{"formula": "CsVN₂", "sg": "Fd3̄m, cubic", "xc": "HSE", "remark": "without LO-TO splitting", "highest-frequency Γ mode without LO–TO splitting [cm⁻¹]": 1071}